Simulation summary

r2SCAN+rVV10 in VASP run on atomic Cl adsorbed on Mo(110), with half a layer of O in threefold hollows (2×1), 0.89 adsorbates per nm² (remark: not checked against measurements) finished: ΔE_ads (negative means binding) = -3.95 eV, E(adsorbate/surface) − E(surface) − ½E(Cl2) = -2.66 eV